Mg10TlIn (C2), -3.6% biaxial strain in the (001) plane
functional: DFT (PBEsol)
atomic volume: 22 Å³/atom

Zr2S3Se (P-6m2)
functional: GFN1-xTB (tight binding)
remark: doubtful: it relaxed to a cell whose proportions differ from the given one's by over 8%
atomic volume: 22 Å³/atom